We ran hybrid DFT (HSE06) on the complex formed by substitutional phosphorus on the silicon site and a fluorine interstitial defect in alpha-quartz SiO2 (charge +1, spin 1/2, about C1 symmetry, nucleus: O with 2 Si at 1.63 to 1.65 Å, 2.18 Å from the atom with the most spin) (remark: HSE06, which gave the structure, may spread the hole too far) and found that its isotropic hyperfine parameter a for ¹⁷O is -65.7 MHz, its ¹⁷O dipolar hyperfine coupling T (A∥ = a_iso + 2T) is -31.9 MHz, its ¹⁷O quadrupole coupling constant is -4.56 MHz, its asymmetry parameter of the electric-field-gradient (EFG) tensor is 0.53, its spin density integrated over the atom's Voronoi cell is 0.184 electrons and its s-orbital spin population in the atom's PAW sphere is 0.009 electrons. We ran r2SCAN on HSE06 geometries on substitutional carbon on the oxygen site in HfO2 (Pca21, No. 29) (charge -1, spin 1/2, on the O site with 4 Hf at a mean 2.18 Å, about C1 symmetry, nucleus: O with 4 Hf at 2.12 to 2.26 Å, 2.53 Å from the atom with the most spin) (remark: the electron may be partly the host's own; in a test radical the isotropic part was over 25% off the all-electron value) and found that its isotropic hyperfine parameter a for ¹⁷O is -36.5 MHz and its ¹⁷O dipolar hyperfine coupling T (A∥ = a_iso + 2T) is -10.7 MHz.